Simulation summary

r²SCAN run on In3Al3N4P2 (P3m1) finished: unit-cell edge length a = 3.522 angstrom, lattice constant c = 17.84 angstrom